Simulation summary

According to DFT-HSE06, Ca_{Hf}-Sr_{Hf} in m-HfO₂ (remark: the host may rearrange around Ca_Hf–Sr_Hf(0); the host may rearrange around Ca_Hf(0); the host may rearrange around Sr_Hf(0)) has a binding energy (positive if they attract) (between neutral defects) of 0.61 eV.